Simulation summary

## the gas-phase ion-pair formation e⁻ + NbCl4(SMe) → NbCl3(SMe)⁺ + Cl⁻ + e⁻
CCSD(T)//ωB97X-D3(BJ) results
remark: not checked against measurements; some of this molecule's thresholds have a large triples correction
thermochemical threshold energy at 0 K: 6.89 eV

## reactant complex of the gas-phase oxidative addition Rh(C2H4)(acac) + H2S → RhH(C2H4)(acac)(SH), singlet; acac: acetylacetonate
ωB97M-V//ωB97X-D3(BJ) results
remark: not checked against measurements
enthalpy at 298 K relative to the separated reactants: -121.3 kJ/mol

## attack of OH⁻, accompanied by N(CH3)4⁺, that cleaves the Si–N bond of Si(CH3)(NH2)2-NHSiH3 (a molecular model of SiCN) in water, associative reaction path, 1 M etchant as a preformed complex, 3 added explicit waters
B3LYP-D4/C-PCM results
remark: this method missed its lab check; ωB97M-V's Si-N barriers are far below those from measured etch rates
Gibbs energy rise at 25 °C (between the two points that set ωB97M-V's barrier): 77.3 kJ/mol

## alpha-quartz silicon dioxide (P3221), Ag at the Si position, charge +1, spin 1, about C1 symmetry, nucleus: O with 1 Si at 1.70 Å and 1 Ag at 2.23 Å, 2.94 Å from the atom with the most spin
PBEsol on HSE06 geometries results
remark: a lower, rearranged state exists; may be spin-contaminated
isotropic ¹⁷O hyperfine coupling a: -6.27 MHz
axial ¹⁷O hyperfine coupling b (A∥ = a + 2b): -25.4 MHz
quadrupole coupling eQVzz/h of ¹⁷O: 1.44 MHz
net spin on the atom (in its Voronoi cell): 0.572 electrons

## non-crystalline Ga-Zn oxide of metal composition Ga:Zn = 1:2, Zn atom (bonded to 5 O; to 4 O without the defect; 2.49 Å from the defect) at interstitial H (charge -1; as a hydroxyl; nearest metals Zn at 2.5 Å, Zn at 2.6 Å, Ga at 2.7 Å, Zn at 2.7 Å and Ga at 2.7 Å)
r2SCAN meta-GGA results
remark: not checked against measurements; a learned potential made the glass; metals trap two of the electrons, and in HSE06 such forms are almost never as stable as charge +1; includes a lasting rearrangement of the glass; without the cell's charged background, about 0.2 eV higher per unit of positive charge; with the core hole its sign may differ
initial-state Zn 1s binding-energy shift (relative to its element's mean in the defect-free film): 0.08 eV
initial-state Zn 1s binding-energy shift (relative to the same atom without the defect): 0.04 eV

## bare m-HfO2(-111) surface, C atom (in C2H6N; bonded to 3 H and N; one of 2 alike) of the adsorbed product of the step ZrCp(NMe2)3 → Zr(C5H5)(NMe2)2* + NMe2*, surface coverage 0.76 nm⁻²
PBEsol ΔSCF on r2SCAN+rVV10 geometries results
remark: its lab check passed, but had no case like this; the product may have lower forms
core-level C 1s binding energy (from the vacuum level of the adsorbate-free surface, calibrated to one measured line): 290.30 eV

## Si2CN4 (Aea2), Bi on Si's site
r2SCAN meta-GGA results
unpaired electrons (charge +1): 0.0
unpaired electrons (charge 0): 1
unpaired electrons (charge -1): 0.0
unpaired electrons (charge -2): 1
unpaired electrons (charge -3): 0.0
local moment on the Bi atom (charge -2, in its PAW sphere): 0.51 μB

## adsorbate layer of NH3 on Ni2Al3(10-11) with Al termination, lateral cell area: 1.21 nm²
RPBE//rev-vdW-DF2 results
remark: not checked against measurements
mean adsorption energy per adsorbate (negative if bound) (0.8 per nm²): -0.77 eV
mean adsorption energy per adsorbate (negative if bound) (4.1 per nm²): -0.55 eV
mean adsorption energy per adsorbate (negative if bound) (5.8 per nm²): -0.34 eV
mean adsorption energy per adsorbate (negative if bound) (8.3 per nm²): -0.10 eV